crystal, case, method, remark, result
an N dangling bond (backed by two Ga and one Al) with Se in place of the N near the interface of SiO2 on the polar faces of Al0.25Ga0.75N, "1.1 Å into the Al0.25Ga0.75N from interface 2, the N face, (000-1), of Al0.25Ga0.75N against SiO2", TASK, one site in one model; shallow levels aren't counted; a charge that is stable in HSE06 wasn't tried in r2SCAN, stable charge state q for E_F anywhere in the Al0.25Ga0.75N band gap 0.00 e
cleavage of N2O* into N2* and O* on the (0001) face of ruthenium predosed with 1.9 chd per square nanometre, "1.59 nm² cell, chd: 1,3-cyclohexadiene", rev-vdW-DF2, this method missed its lab check on clean surfaces' barriers; the clean surface's value is doubtful; the clean surface's cell may differ in width, "change in apparent activation energy relative to the clean surface, both measured from the gas phase -0.19 eV"